At the r2SCAN meta-GGA level, Mn on Si's site in 3C-SiC (space group F-43m) (net spin 2 μB at charge +1 and 3 μB at charge 0) (remark: such energies were too low in their lab check) shows a vertical emission energy if radiative (electron capture at charge +1) of 0.29 eV, a vertical photoionization energy (electron release from charge 0) of 0.98 eV, a vertical emission energy if radiative (hole capture at charge 0) of 0.74 eV and a vertical photoionization energy (hole release from charge +1) of 1.44 eV.